| Formula | Theory | Remark | Atomic adsorption energy with respect to the isolated atom, once incorporated into or reconstructing the surface [eV] |
|---|---|---|---|
| single Mo adatom on the Cu(100) surface alloy with 25 at.% Ti in the outermost layer | GGA-PBEsol | the same calculation in r2SCAN+rVV10 missed its lab check on metal adatoms; the added element's arrangement is assumed; one such structure, met by chance | -4.880 |